Computed values

paraelectric LiNbO3, at 4.5 GPa by PBEsol -> theoretical smallest direct gap 2.703 eV; vs expt.: LiNbO3 (R3c) at ambient pressure: smallest direct gap 4.0 eV (single crystal, 298 K, direct transition)
cubic perovskite CsF3Hg (Pm-3m) by PBE -> theoretical smallest direct gap 2.392 eV
BiCs2F6Rb (Fm-3m) by WC -> theoretical smallest direct gap 4.908 eV
TaSbO5 (Pm), -1.6% biaxial strain in the (100) plane by LDA -> theoretical smallest direct gap 2.601 eV